Calculated properties

| formula | space group | method | result |
|---|---|---|---|
| Heusler TmAg2In | - | DFT-r2SCAN | average Tm Bader charge 1.59 e; average Ag Bader charge -0.76 e; average In Bader charge -0.07 e |
| Sc6GeAs2Se3 | C2/m | DFT-r2SCAN | average Sc Bader charge 1.64 e; average Ge Bader charge -1.92 e; average As Bader charge -1.80 e; average Se Bader charge -1.44 e |
| Ag4Zn3Al | P4/mmm | DFT-r2SCAN | average Ag Bader charge -0.50 e; average Zn Bader charge 0.30 e; average Al Bader charge 1.11 e |
| Fe2Rh5Al intermetallic | Pbam | DFT-r2SCAN | average Fe Bader charge 0.75 e; average Rh Bader charge -0.71 e; average Al Bader charge 2.07 e |